First-principles data

| Crystal | Space group | Theory | Computed blueshift of the absorption onset from the bandgap [eV] | Direct absorption onset at α = 10 μm⁻¹ [eV] | Direct optical absorption coefficient α at λ = 589 nm [per μm] | Ideal PCE at 0.5 μm absorber thickness (direct transitions only) [%] |
|---|---|---|---|---|---|---|
| CrCoSi | Pnma | r²SCAN shifted to the HSE06 gap | 0.35 | 1.38 | 71 | 13.7 |